| Formula | System | Method | Remark | Surface distortion energy [eV] | Adsorbate contribution to the deformation energy [eV] | Interaction energy of the deformed adsorbate and surface [eV] | Nonlocal correlation contribution to the adsorption energy (dispersion) [eV] |
|---|---|---|---|---|---|---|---|
| Si(OEt)4 adsorbed on Si(100)-(2×1), with one OH and one H on each dimer, and every OH on the same side of the row | non-dissociative adsorption, θ = 0.85 nm⁻² | r²SCAN+rVV10 | - | 0.19 | 0.06 | -1.19 | -0.46 |
| AlMe2Cl adsorbed on GaN(10-10), with one OH on each top Ga and one H on each top N | coverage 1.01 per nm², intact | r²SCAN+rVV10 | - | 0.46 | 0.45 | -2.85 | -0.36 |
| acetone adsorbed on Ru(0001), with a full layer of H in fcc hollows | non-dissociative adsorption, θ = 0.99 nm⁻² | r²SCAN+rVV10 | at best metastable, as a reacted form is lower in r2SCAN+rVV10 | 0.00 | 0.00 | -0.41 | -0.29 |
| MeNH2 adsorbed on α-cristobalite SiO2(101) with 4.9 single silanols per nm² | non-dissociative adsorption, θ = 0.61 nm⁻² | r²SCAN+rVV10 | - | 0.41 | 0.01 | -1.31 | -0.16 |